DFT results

crystal, theory, remark, formation energy (E_form) [eV]
three-coordinated O vacancy next to the Ti dopant in HfO₂ (Δμ(O) = −4.15 eV), "VASP (PBEsol, Makov-Payne)", Fermi level 2 eV below the conduction edge, 0.591